Simulation summary

Q: What does SevenNet-0 (machine-learned potential) give for In2Cd3SnO8 (space group Cm, monoclinic)?
A: The ΔH_f is -1.33 eV/atom.

Task: estimate the TPSS result for HFeSe2 (space group Pnnm, orthorhombic) (remark: doubtful: it includes the strain energy of another functional's geometry).
Answer: ΔH_f -0.05 eV/atom

Q: What does DFT-r2SCAN give for ScLuIn2O6 (space group I-42m)?
A: The ΔH_f is -2.36 eV/atom.

Task: estimate the MACE-MPA-0 (machine-learned potential) result for Al2SeS (space group Pmn21, orthorhombic) (remark: doubtful: it relaxed to a cell whose proportions differ from the given one's by over 8%).
Answer: ΔH_f -0.71 eV/atom

Task: estimate the DFT-PBEsol result for spinel CdCr2S4 (space group Fd-3m) (spins ferromagnetic).
Answer: ΔH_f -0.72 eV/atom

Q: What does BLYP give for TiSiC2 (space group P63mc, hexagonal) (remark: doubtful: it includes the strain energy of another functional's geometry)?
A: The ΔH_f is -0.23 eV/atom.

Task: estimate the revTPSS result for PdAg2Cu3Sn2 (space group Pm, monoclinic) (remark: doubtful: it includes the strain energy of another functional's geometry).
Answer: ΔH_f -0.10 eV/atom

Task: estimate the DFT-r2SCAN result for Ga3AlN3Sb (space group Pmm2, orthorhombic).
Answer: ΔH_f -0.53 eV/atom

Task: estimate the PET-OMAD-S (machine-learned potential) result for AlB3N3Sb (space group Pmm2, orthorhombic) (remark: doubtful: it includes the strain energy of another functional's geometry).
Answer: ΔH_f -0.17 eV/atom

Task: estimate the LAK result for HfSiC2 (space group Cm) (remark: doubtful: it includes the strain energy of another functional's geometry).
Answer: ΔH_f -0.21 eV/atom

Task: estimate the PET-OMat-S (machine-learned potential) result for Cd3ZnS2Se2 (space group Cmm2).
Answer: ΔH_f -0.65 eV/atom

Task: estimate the PBE+D3(BJ) result for Hg2AsCl (space group R3m).
Answer: ΔH_f -0.14 eV/atom

Q: What does PBE+U give for Cs3FeF5 (space group P4/mbm, tetragonal)?
A: The ΔH_f is -2.79 eV/atom.

Q: What does rSCAN give for PtAu (space group Pm-3m, cubic)?
A: The ΔH_f is 0.12 eV/atom.

Task: estimate the DFT-PBEsol result for YScSi2O7 (space group C2/c, monoclinic) (C2 order with 33% unlike pairs) (remark: doubtful: it includes the strain energy of another functional's geometry).
Answer: ΔH_f -3.28 eV/atom

Q: What does DFT-PBEsol give for Ir2NiGe2Si (space group P3m1, trigonal)?
A: The ΔH_f is -0.16 eV/atom.